| Crystal | Space group | Case | Method | Remark | Result |
|---|---|---|---|---|---|
| In-Ga-Zn oxide (amorphous, 1:2:1 metal atomic ratio) | - | O atom (neighbours Ga at 1.82 Å (which has 4 O), Ga at 1.84 Å (5 O), Ga at 2.08 Å (5 O)), undefected host, quenched structure no. 6, broadening width 1 eV, energies corrected to reproduce the experimental peak in ZnO | r²SCAN with half a core hole | not checked against measurements; a learned potential made the glass | peak cross-section of the O K-edge absorption (1st of 2 peaks) 1.25 Mb; peak cross-section of the O K-edge absorption (2nd of 2 peaks) 0.51 Mb |
| SiH3Cl on Si-terminated CoSi2(111) with 9.9 Cl atoms per nm² preadsorbed | - | periodic surface cell of 1.12 square nanometres | r²SCAN+rVV10//rev-vdW-DF2 | the same calculation in rev-vdW-DF2 missed its lab check on clean surfaces; the surface itself rearranges; the layer has a lower arrangement that the search missed; may include a further rebuilding of the surface | adsorption energy (negative if bound) -0.26 eV; change in adsorption energy from the clean surface (positive if weaker) 0.03 eV |
| quartz (SiO2) | P3221, No. 154 | complex formed by F incorporated on the O sublattice and a vacancy on the O sublattice (F(O)–V(O)), spin magnetic moments of 0 and 1 μB in charge states +3 and +2, respectively, metastable in charge state +3 | r²SCAN | one charge is never the lowest (negative U); the pair isn't bound at some charges; an unsure charge correction; the carrier changes its orbital on the way; one vibration describes it poorly; such barriers missed their lab check, and real ones can be far lower | classical capture barrier from the configuration-coordinate curves (hole capture at charge +2) 0.70 eV |
| the reaction Ir(MeCp)(cod)* + O* → Ir(cyclo[CCH2CH2CHCHCH2CH2CH])(MeCp)* + OH* on Ir(111) | - | cod: 1,5-cyclooctadiene | harmonic transition-state theory on optB88-vdW//rev-vdW-DF2 | the same calculation in rev-vdW-DF2 missed its lab check on barriers; an adsorbate's ring lies on the surface, and has nearly left its metal; a lower path, on which other bonds change too, may exist | log10 of the backward rate constant in s⁻¹ (300 °C, per site at unit coverages) -13.2 |
| gaseous SeMe(NiPr2) | - | name: (diisopropylamido)(methyl)selenium | ωB97X-D3(BJ) | - | zero-point energy 6.369 eV |
| the gas-phase protolysis BCl3 + CH3CH2OH → BCl2OCH2CH3 + HCl | - | - | ωB97X-D3(BJ) | - | B-Cl distance (reacting bond in the first reactant) 1.74 Å; B-Cl Mayer bond order (reacting bond in the first reactant) 1.33; Hirshfeld charge on the B in the first reactant 0.16 e; H-O distance (reacting bond in the second reactant) 0.96 Å; H-O Mayer bond order (reacting bond in the second reactant) 0.98 |
| the gas-phase ion-pair formation e⁻ + ZrCl4(NH3) → ZrCl3(NH3)⁺ + Cl⁻ + e⁻ | - | - | CCSD(T)//ωB97X-D3(BJ) | not checked against measurements | thermochemical threshold energy at 0 K 7.48 eV |
| interstitial H near the SiO2/Si(110) interface | - | amorphous SiO2 layer, 4.4 Å away from interface 1, bonded to 1 oxygen when the charge is +1 and to 1 silicon when it is -1 | r²SCAN | one site in one model; one charge is only metastable; its depth differs with its charge; the same calculation in HSE06 missed its lab check | transition level above valence band of Si (+1/0) 1.15 eV |
| 4H-SiC | - | Cl incorporated on the C sublattice (Cl(C)), polytype 4H, C(h) site, q = 0, 1 unpaired electron(s), defect density 1×10^20 cm^-3, T = 300 K, within the RTA | r²SCAN + T-matrix and Boltzmann transport | this method missed its lab check; leaves out scattering by the defect's spin or reorientation | phonon frequency (below which 50% of the heat is carried) 2.7 THz; phonon mean free path (below which 50% of the heat is carried) 1600 nm |
| *CH2CO → *CH2C + *O over Rh(100) | - | - | harmonic transition-state theory on rev-vdW-DF2 | this method missed its lab check on barriers | log10 of the forward rate constant in s⁻¹ (200 °C) 1.0; log10 of the forward rate constant in s⁻¹ (300 °C) 3.2; log10 of the forward rate constant in s⁻¹ (400 °C) 4.7; log10 of the backward rate constant in s⁻¹ (300 °C, per site at unit coverages) 2.2; log10 of the reaction probability per collision from the gas (300 °C) 0.0 |
| cubic ZnTe | F-43m, No. 216 | under (111)[-1-12] shear, all other stress components relaxed | r²SCAN | - | volume change (at 1.4% shear strain) 0.0 %; volume change (at 3.5% shear strain) 0.0 %; volume change (at 7% shear strain) -0.1 %; volume change (at 10.5% shear strain) -0.1 %; volume change (at 14% shear strain) -0.2 %; volume change (at 17.5% shear strain) -0.3 % |
| indium gallium oxide (amorphous, 1 In per 5 Ga) | - | O atom (neighbours Ga at 1.78 Å (which has 4 O), Ga at 1.85 Å (5 O), Ga at 2.03 Å (5 O)), quenched structure 3, no defects | r²SCAN | not checked against measurements; a learned potential made the glass | initial-state O 1s binding-energy shift (relative to its element's mean in the defect-free film) 0.11 eV |